Simulation summary

Sc-substituted polar orthorhombic Hf0.5Zr0.5O2 with Sc on 6.25% of cation sites and 1.56% of the O sites vacant to compensate it, in-plane cell vectors of the polar phase's (111) plane scaled by 0% biaxial strain, own orientation of lowest energy, one special quasi-random Hf15Zr15Sc2O63 cell by r2SCAN+rVV10 -> average QTAIM atomic charge of Sc 2.12 e, average QTAIM atomic charge of Hf 2.73 e, average QTAIM atomic charge of Zr 2.69 e, average QTAIM atomic charge of O -1.36 e
In-Ga-Zn oxide (amorphous, 1:3:6 metal atomic ratio), In atom (bonded to 5 O; 3.35 Å from the defect) at an O vacancy holding one H (charge -1; as H on metal; the missing O was bonded to 1 In, 1 Ga and 1 Zn; nearest metals Ga at 2.1 Å, Zn at 2.3 Å, Zn at 3.1 Å, In at 3.4 Å and Zn at 3.5 Å) by DFT-r2SCAN (remark: such values missed their lab check, which had only other elements; a learned potential made the glass; it may ionize in a larger cell; metals trap two of the electrons, and in HSE06 such forms are almost never as stable as charge +1) -> ¹¹⁵In quadrupole coupling C_Q (eQV_zz/h) 260 MHz, asymmetry ηQ of the quadrupole coupling tensor 0.58
Cu2 Se2 Tl1 (I4/mmm), crystal structure from r2SCAN by DFT-r2SCAN -> ballistic conductance per unit area across the (001) plane 0.163 ×10¹⁵ S/m², ballistic conductance per unit area across the (100) plane 0.391 ×10¹⁵ S/m², ballistic conductance per unit area across the (110) plane 0.389 ×10¹⁵ S/m², ballistic conductance per unit area across the (101) plane 0.380 ×10¹⁵ S/m², ballistic conductance per unit area across the (111) plane 0.385 ×10¹⁵ S/m²
β-Si3N4(0001) with 6.0 NH2/nm² and 6.0 NH/nm², band of the Si-N stretch of NH2 bonded to Si (mixed with the motion of the slab's own bonds; 3 modes per cell) at the reacting site before the step N-H* + Hf(NEtMe)4 → N-Hf(NEtMe)3* + HNEtMe, simulation cell of 1.5 nm² by DFT-PBEsol (remark: such values missed their lab check in r2SCAN+rVV10) -> intensity-weighted harmonic frequency ΣI_iω_i/ΣI_i 823 cm-1